DFT results

At the r2SCAN+rVV10 level, K2Pt(SH)6 (P-3, No. 147) shows a 3p orbital population per S atom (occupied states) of 4.6 and a S 3p-band center vs. VBM (occupied states) of -2.33 eV.
According to r2SCAN, ordered Mg0.625Zn0.375 (P6_3/mcm, No. 193) has a nearest-neighbour bond length d(Mg–Zn) of 2.76 angstrom.
At the r2SCAN+U level, BaCrF5 (C2/c, No. 15) shows a hole effective mass along [100] of 17 m_0 and a hole effective mass along b of 28 m_0.
At the r2SCAN+rVV10 level, C5H8S2 (P2_1/c, No. 14) shows a nearest-neighbour bond length d(C–H) of 1.09 angstrom, a NN C–C separation of 1.53 angstrom and a nearest-neighbour bond length d(C–S) of 1.84 angstrom.
According to r2SCAN, Hf4Pd15In (P4/mmm, No. 123) has a ρλ along the worst axis of 86.2 ×10⁻¹⁶ Ω m².
According to r2SCAN+rVV10, C2H7N (P2_1/c, No. 14) has a nearest-neighbour bond length d(H–N) of 1.02 angstrom and a nearest-neighbour bond length d(C–H) of 1.09 angstrom.
According to r2SCAN, Ba3Rh2Sn3 (Cmcm, No. 63) has a Bader volume averaged over Ba sites of 29.4 Å³, a Bader volume averaged over Rh sites of 27.1 Å³ and a Bader volume averaged over Sn sites of 33.0 Å³.
According to HSE06, CaCO3 (P321) has a theoretical band-gap energy of 7.04 eV.